First-principles data

monoclinic LiSeSbS (Pm) (at the lattice parameters of LiSeAsS) was studied in PET-OMAD-S (machine-learned potential), where its lowest optical phonon at the zone centre (negative if imaginary) equals 90.35 cm⁻¹. monoclinic ordered GaSi0.25Ge0.75P (Cm) was studied in DFT-PBEsol, where its bulk modulus equals 80 GPa.